DFT results

* *CH3C(C)OH → *CH2C(C)OH + *H over Ir(100): r²SCAN+rVV10//rev-vdW-DF2 (remark: the same calculation in rev-vdW-DF2 missed its lab check) activation barrier from the adsorbed reactant 0.92 eV
* reaction Ru(cod)(CO)3* → Ru(cod)(CO)2* + CO* on Ru(0001) precovered with 7.5 CO per nm², 1.59 nm² cell, cod: 1,5-cyclooctadiene: rev-vdW-DF2 (remark: this method missed its lab check on clean surfaces' barriers; a ligand is bound by another atom than usual) activation barrier from the adsorbed reactant 0.15 eV
* the reaction Ru(EtCp)2* → Ru(cyclo[C(CHCH3)CHCHCHCH])(EtCp)* + H* on Al-terminated RuAl(100) precovered with 1.2 (EtCp) per nm², 1.61 nm² cell: optB88-vdW//rev-vdW-DF2 (remark: the same calculation in rev-vdW-DF2 missed its lab check on clean surfaces' barriers; the layer rearranges into a higher form than its reference, and a lower one may exist; the search may have missed a lower arrangement of the layer) activation barrier from the adsorbed reactant 1.58 eV, energy of the transition state relative to the gas-phase reactant 0.43 eV, energy of the transition state less that on the clean surface, both relative to the gas 0.04 eV
* *CH3Cl → *CH3 + *Cl over Rh(100): RPBE//rev-vdW-DF2 activation barrier from the adsorbed reactant 0.88 eV, energy of the transition state relative to the gas-phase reactant 0.87 eV
* surface reaction cyclo[CH2CH2CHCHCH2CHCHCH](ads) → cyclo[CCHCH2CH2CHCHCH2CH](ads) + H(ads) on Pt(111): RPBE//rev-vdW-DF2 activation barrier from the adsorbed reactant 0.76 eV
* reaction MoH2(EtCp)2* → MoH2(EtCp)* + (EtCp)* on Mo(110): optB88-vdW//rev-vdW-DF2 (remark: the same calculation in rev-vdW-DF2 missed its lab check; an adsorbate's ring lies on the surface, and has nearly left its metal; it probably has a faster way to split) activation barrier from the adsorbed reactant 0.28 eV
* the reaction (MeCp)* → cyclo[C(CH2)CHCHCHCH]* + H* on Si-terminated ZrSi2(021) (axes c < a < b): rev-vdW-DF2 (remark: this method missed its lab check) activation barrier from the adsorbed reactant 1.03 eV
* reaction AlH(MeCp)* → Al(MeCp)* + H* on Al-terminated D023-ZrAl3(110): r²SCAN+rVV10//rev-vdW-DF2 (remark: the same calculation in rev-vdW-DF2 missed its lab check) activation barrier from the adsorbed reactant 0.19 eV